DFT results

Q: What does DFT-r2SCAN give for Ti4Hf2Ir4Co2Al3Ga [Fmm2]?
A: The average distance d_avg from Ga to the 13 nearest atoms is 2.806 Å.